Calculated properties

| Compound | Space group | Case | Method | Remark | Result |
|---|---|---|---|---|---|
| C$_5$H$_{12}$Cl$_2$N$_2$Pd | P2$_1$2$_1$2$_1$, orthorhombic | at 4.5 gigapascals | r2SCAN+rVV10 | doubtful | m$_e$* 4.98 m₀ |
| MnZnB | Cmmm, orthorhombic | - | HSE06 hybrid DFT | doubtful: it relaxed to a cell whose proportions differ from the given one's by over 8% | magnetic moment 1.11 μ_B/atom |
| NaBaAgHfS4 | I-4 | - | WC | - | m$_e$* 1.03 m₀ |
| Ba$_2$PbBr$_3$I$_3$ | P-62c, hexagonal | - | r2SCAN meta-GGA | - | harmonic average of the effective mass of holes over crystal directions 2.598 m₀; relative energy E$_{rel}$ (reference: P-62m ordering) -2.374 meV per atom |
| Ce$_2$TiO$_6$ | P-3m1, trigonal | - | GGA-PBEsol | without LO-TO splitting | maximum zone-center phonon frequency (no LO-TO splitting) 592 cm-1 |
| HfZrVS$_6$ | P3m1, trigonal | +2.25% shear, axes [11-20] and [1-100] | MACE-MPA-0+D3(BJ) (machine-learned potential) | - | E$_{strained}$ − E$_{unstrained}$ 0.787 meV per atom; shear stress σ$_s$ 1.150 GPa |
| FrCsNaSb | P-3m1, trigonal | - | r2SCAN meta-GGA | - | C33 11.68 GPa; C44 7.94 GPa; polycrystalline Poisson's ratio ν (Hill average) 0.250; longitudinal wave velocity of the polycrystalline aggregate 2.126 km/s; transverse elastic wave velocity in the polycrystal 1.227 km/s; Debye temperature Θ$_D$ from the average sound velocity 112.0 K |
| Sr$_2$Pt$_3$ZnSb$_4$ | P-4m2, tetragonal | - | r2SCAN meta-GGA | - | formation energy from the elements -0.78 eV atom⁻¹ |
| CsTaCl$_3$ | P6$_3$/mmc, hexagonal | - | GGA-PBEsol | doubtful: the k-mesh, or the interpolation on it, may be too coarse | electronic density of states near the Fermi level (within about 0.2 eV) 0.058 states/eV per atom |
| Pd$_3$Fe | P6$_3$/mmc, hexagonal | - | r2SCAN meta-GGA | - | mass density 10.80 g/cm3; mean NN distance 2.703 Å; cell length a 5.498 Å; unit cell dimension c 4.408 Å; average distance from the Fe site to its 12 nearest neighbors 2.726 Å |
| Sr$_2$Zr$_3$O$_8$ | C2/m, monoclinic | - | rigid-ion Morse (force field) | - | VRH shear modulus G 39.69 GPa; VRH Young's modulus 105.1 GPa; polycrystalline Poisson's ratio ν (Hill average) 0.324; longitudinal wave velocity of the polycrystalline aggregate 5.733 km/s; transverse elastic wave velocity in the polycrystal 2.927 km/s; Debye temperature Θ$_D$ from the average sound velocity 388.2 K |
| Sc$_3$ZrRu$_4$ | C2/m, monoclinic | - | GGA-PBEsol | - | wavenumber of the lowest-lying optical phonon at the Brillouin zone centre (negative if imaginary) 95.04 cm-1 |